{"compound": "tetragonal PtMo2Nb", "space_group": "P42/mmc, No. 131", "system": "substitutional rhenium impurity at the molybdenum site, 1/16 substitution", "method": "PBEsol", "cell length a [Å]": 5.003, "c-axis length [Å]": 5.025, "average distance from the impurity site to the 14 nearest atoms [Å]": 2.902, "volume change per atom [%]": -0.177}
{"compound": "Ba3CaSe4", "space_group": "Cmmm", "method": "r2SCAN", "cell length a [Å]": 9.176, "b [Å]": 12.96, "c-axis length [Å]": 4.585}